Relaxed structures from a DFT study of Te on S's site beside a vacancy of S across the layer in free-standing monolayer 2H-WS2

They can include metastable forms and reference structures, such as a clean host or a free molecule. Learned potentials proposed many of the starting structures, and made any amorphous part.

A slab (S70TeW36, charge +1, net moment 1 μB), relaxed in HSE06:
107
Lattice="18.9535 0 0 -9.4768 16.4142 0 0 0 19" pbc="T T F"
S 6.291 1.814 7.636
S 9.477 1.817 7.618
S 12.67 1.82 7.642
S 4.708 4.542 7.639
S 11.07 4.55 7.606
S 14.241 4.541 7.641
S 7.89 4.555 7.606
S -3.136 7.267 7.638
S 3.137 7.277 7.636
S 6.311 7.291 7.606
S 9.475 7.294 7.596
S 12.647 7.293 7.606
S -4.736 10.032 7.615
S -1.576 10.02 7.632
S 1.578 10.017 7.635
S 4.732 10.034 7.618
S 7.896 10.047 7.606
S 11.06 10.042 7.606
S -6.331 12.8 7.638
S -3.166 12.775 7.632
S -0.001 12.766 7.631
S 3.17 12.781 7.635
S 6.332 12.798 7.642
S 9.474 12.798 7.641
S -1.592 15.508 7.635
S 1.598 15.504 7.635
S 3.046 1.824 7.738
S 15.912 1.822 7.746
S -1.523 4.458 7.743
S 1.523 4.461 7.738
S -0.004 7.238 7.676
S -4.79 15.527 7.676
S 4.788 15.531 7.682
S -7.956 15.602 7.743
S 7.955 15.604 7.746
W 6.304 0 9.204
W 12.644 0.008 9.208
W 4.738 2.732 9.214
W 7.893 2.741 9.173
W 11.057 2.733 9.175
W 14.231 2.737 9.221
W 3.156 5.473 9.214
W 6.309 5.466 9.168
W 9.483 5.467 9.155
W 12.639 5.475 9.172
W 15.793 5.457 9.218
W -4.732 8.201 9.172
W -1.579 8.204 9.202
W 1.573 8.195 9.204
W 4.741 8.201 9.173
W 7.897 8.215 9.155
W 11.053 8.205 9.155
W -3.164 10.94 9.181
W 0.003 10.938 9.188
W 3.16 10.949 9.183
W 6.316 10.945 9.175
W 9.481 10.943 9.172
W -6.319 10.951 9.172
W -4.741 13.68 9.202
W -1.582 13.683 9.188
W 1.579 13.678 9.19
W 4.749 13.682 9.208
W 7.906 13.692 9.221
W 11.044 13.684 9.218
W 0.006 16.411 9.183
W 3.133 0.019 9.285
W 15.819 0.014 9.29
W 0.003 5.44 9.285
W 0.004 0.048 9.387
W -1.536 2.715 9.387
W 1.524 2.704 9.365
S 9.475 1.829 10.731
S 7.904 4.568 10.72
S 11.053 4.564 10.723
S 6.329 7.296 10.72
S 9.475 7.294 10.71
S 12.628 7.301 10.722
S -4.746 10.026 10.73
S -1.584 10.038 10.747
S 1.585 10.034 10.746
S 4.742 10.026 10.731
S 7.9 10.026 10.723
S 11.058 10.021 10.722
S -3.155 12.759 10.747
S -0.003 12.765 10.745
S -1.574 15.505 10.747
S 6.335 1.83 10.753
S 12.622 1.834 10.756
S 3.198 1.851 10.838
S -1.623 4.588 10.848
S 1.623 4.579 10.837
S 4.755 4.569 10.753
S 14.192 4.572 10.758
S -3.171 7.303 10.752
S -0.004 7.314 10.785
S 3.173 7.307 10.753
S 6.32 12.749 10.756
S 9.476 12.74 10.758
S -6.317 12.752 10.752
S 3.156 12.764 10.75
S -7.894 15.45 10.849
S -4.723 15.489 10.785
S 1.576 15.501 10.75
S 4.719 15.491 10.789
S 15.754 1.848 10.853
S 7.898 15.455 10.853
Te 0.003 1.825 11.404

A slab (S70TeW36), relaxed in rev-vdW-DF2:
107
Lattice="19.0394 0 0 -9.5197 16.4886 0 0 0 19" pbc="T T F"
S 6.313 1.827 7.614
S 9.52 1.827 7.592
S 12.727 1.827 7.614
S 4.732 4.564 7.615
S 7.924 4.573 7.582
S 11.116 4.573 7.582
S 14.308 4.564 7.615
S -3.152 7.302 7.613
S 3.152 7.302 7.613
S 6.336 7.324 7.582
S 9.52 7.329 7.571
S 12.704 7.323 7.582
S -4.756 10.079 7.592
S -1.583 10.062 7.609
S 1.583 10.062 7.609
S 4.756 10.079 7.592
S 7.931 10.088 7.582
S 11.108 10.088 7.582
S -3.184 12.835 7.609
S 0 12.825 7.606
S 3.184 12.835 7.609
S -6.359 12.857 7.613
S 6.359 12.856 7.614
S 9.52 12.857 7.615
S -1.601 15.577 7.609
S 1.601 15.576 7.609
S 3.055 1.833 7.717
S 15.985 1.832 7.717
S -1.528 4.478 7.717
S 1.528 4.477 7.718
S 0 7.269 7.653
S -4.811 15.602 7.653
S 4.811 15.602 7.653
S -7.993 15.675 7.717
S 7.992 15.674 7.718
W 9.52 5.496 9.148
W 7.932 8.245 9.148
W 11.107 8.245 9.148
W 6.338 0.004 9.196
W 9.52 0.001 9.174
W 12.702 0.003 9.196
W 7.929 2.747 9.165
W 11.111 2.747 9.165
W 4.748 2.751 9.21
W 14.292 2.751 9.21
W 3.17 5.485 9.21
W 6.344 5.495 9.164
W 12.696 5.494 9.164
W 15.869 5.485 9.21
W -4.757 8.241 9.165
W -1.585 8.235 9.196
W 1.585 8.235 9.196
W 4.756 8.241 9.165
W -6.348 10.997 9.165
W -3.174 10.992 9.174
W 0 10.99 9.18
W 3.174 10.992 9.174
W 6.347 10.997 9.165
W 9.52 10.996 9.164
W -4.767 13.746 9.196
W -1.589 13.742 9.181
W 1.589 13.742 9.181
W 4.767 13.746 9.196
W 7.941 13.749 9.21
W 11.098 13.749 9.21
W 3.147 0.015 9.28
W 15.893 0.016 9.28
W 0 5.465 9.28
W 0 0.06 9.373
W -1.535 2.718 9.373
W 1.535 2.717 9.373
S 9.52 1.838 10.74
S 7.94 4.586 10.731
S 11.1 4.586 10.731
S 6.354 7.331 10.731
S 9.52 7.328 10.721
S 12.685 7.331 10.731
S -4.765 10.073 10.74
S 4.765 10.073 10.74
S 7.935 10.069 10.731
S 11.105 10.068 10.731
S 6.361 1.84 10.763
S 12.679 1.84 10.763
S 4.78 4.592 10.766
S 14.259 4.592 10.766
S -3.187 7.337 10.762
S 0 7.349 10.795
S 3.187 7.337 10.763
S -1.59 10.081 10.756
S 1.59 10.081 10.756
S -6.346 12.808 10.763
S -3.171 12.819 10.756
S 0 12.824 10.754
S 3.171 12.819 10.756
S 6.346 12.808 10.763
S 9.52 12.801 10.766
S -4.742 15.562 10.796
S -1.581 15.574 10.756
S 1.581 15.573 10.756
S 4.742 15.562 10.795
S 3.214 1.856 10.855
S 15.825 1.857 10.855
S -1.628 4.603 10.855
S 1.628 4.603 10.854
S -7.934 15.524 10.855
S 7.934 15.524 10.854
Te 0 1.831 11.429

A slab (S70TeW36, charge -1, net moment 1 μB), relaxed in rev-vdW-DF2:
107
Lattice="19.0394 0 0 -9.5197 16.4886 0 0 0 19" pbc="T T F"
S 6.319 1.824 7.615
S 9.52 1.825 7.592
S 12.721 1.826 7.617
S 4.732 4.559 7.62
S 7.924 4.572 7.581
S 11.115 4.572 7.583
S 14.305 4.561 7.624
S -3.152 7.295 7.612
S 3.15 7.293 7.609
S 6.335 7.322 7.577
S 9.519 7.33 7.566
S 12.703 7.323 7.58
S -4.755 10.079 7.585
S -1.582 10.056 7.601
S 1.582 10.056 7.6
S 4.755 10.079 7.583
S 7.931 10.094 7.572
S 11.109 10.094 7.573
S -3.179 12.832 7.603
S 0.001 12.821 7.6
S 3.181 12.833 7.601
S -6.355 12.864 7.604
S 6.357 12.866 7.603
S 9.52 12.873 7.602
S -1.597 15.574 7.607
S 1.599 15.574 7.607
S 3.081 1.821 7.706
S 15.96 1.83 7.711
S 1.539 4.446 7.73
S -1.545 4.452 7.731
S -0.001 7.255 7.65
S -4.798 15.6 7.65
S 4.802 15.603 7.651
S -7.978 15.697 7.703
S 7.989 15.701 7.707
W 9.519 5.498 9.146
W 7.932 8.25 9.14
W 11.106 8.251 9.141
W 6.346 -0.002 9.198
W 12.695 -0.001 9.198
W 4.76 2.744 9.216
W 7.932 2.746 9.166
W 11.106 2.746 9.167
W 14.278 2.745 9.22
W 3.171 5.482 9.213
W 6.345 5.494 9.162
W 12.692 5.496 9.165
W 15.866 5.485 9.218
W -4.757 8.242 9.16
W -1.584 8.231 9.19
W 1.584 8.231 9.189
W 4.755 8.241 9.158
W -6.347 11.003 9.155
W -3.171 10.989 9.166
W 0.001 10.985 9.172
W 3.172 10.99 9.165
W 6.347 11.004 9.154
W 9.52 11.007 9.15
W -4.76 13.745 9.191
W -1.586 13.737 9.176
W 1.588 13.738 9.176
W 4.762 13.746 9.189
W -7.938 13.763 9.197
W 7.94 13.764 9.196
W 0.001 16.486 9.174
W 3.171 0.015 9.28
W 15.873 0.021 9.28
W 0.012 0.108 9.343
W -0.002 5.453 9.277
W 1.593 2.675 9.389
W 17.44 2.693 9.399
S 9.519 1.835 10.741
S 7.94 4.587 10.73
S 11.096 4.588 10.731
S 6.355 7.336 10.724
S 9.518 7.336 10.713
S 12.683 7.338 10.726
S -4.767 10.077 10.731
S -1.589 10.077 10.749
S 1.59 10.076 10.747
S 4.767 10.076 10.729
S 7.936 10.079 10.718
S 11.103 10.079 10.719
S 0.001 12.817 10.748
S 3.17 12.813 10.749
S 9.52 12.816 10.748
S 6.372 1.835 10.766
S 12.665 1.835 10.768
S 4.783 4.594 10.767
S 14.253 4.596 10.772
S -3.188 7.341 10.761
S 0.001 7.339 10.786
S 3.186 7.337 10.758
S -6.349 12.816 10.752
S -3.168 12.813 10.75
S 6.351 12.817 10.751
S -7.938 15.54 10.837
S 7.943 15.544 10.834
S -4.731 15.553 10.798
S -1.576 15.566 10.756
S 1.578 15.566 10.756
S 4.735 15.554 10.796
S 3.249 1.841 10.874
S 15.787 1.841 10.879
S -1.628 4.615 10.859
S 1.626 4.605 10.851
Te -0.002 1.847 11.434
